Simulation summary

GGA-PBEsol gives omega-phase titanium a Debye temperature from elastic constants of 475.8 K. Measurements on Ti (phase not stated) find a Debye temperature of 420 K (calorimetric, from low-temperature heat capacity).

r²SCAN predicts that BeSe2 (Pnnm) (at 2 GPa) has a computed band gap of 0.52 eV.